DFT results

TiZr4Hf2N7 (space group Cm), neutral missing zirconium atom (v_Zr) (site 4 of 4), 42-atom supercell, referenced to the pure elements by HSE06 (remark: doubtful: it includes the strain energy of another functional's geometry) -> energy of formation 2.68 eV
GaYO3 (space group R-3c) by LDA -> frequency of the highest optical mode at Γ in the computed cell 732.2 1/cm